1. ordered Ga0.75Al0.25N (Cm, monoclinic), Si dopant on an Al site: HSE06 (remark: further charges may be stable) transition level above valence band (+1/0) 3.69 eV, transition level below conduction band (+1/0) 0.04 eV